Ta10VMo (space group I4/mmm) | MACE-MPA-0 (machine-learned potential) | K0 207 GPa
ReVZr₂ (space group R-3m) | SevenNet-l3i5 (machine-learned potential) | K0 145 GPa